Simulation summary

- Sr2HFCl2 in P-4m2, neutral Sr vacancy, 24-atom cell: TASK (remark: doubtful: differences from other cells or methods may come from unequal k-meshes, smearings or other settings) max. atomic spin moment ms 0.388 μB
- NiAu(001) slab in No. 129, d_slab = 20.8 Å: r2SCAN+rVV10 net magnetization 0.36 μB per atom
- Ta3TiC4 in No. 139: PET-OMAD-S (machine-learned potential) formation energy from the elements -0.80 eV/atom
- stannite-type copper zinc tin sulphide, Fe substitutional on Zn (Fe_Zn), 1-in-4 replacement: SevenNet-l3i5 (machine-learned potential) substitution energy 0.90 eV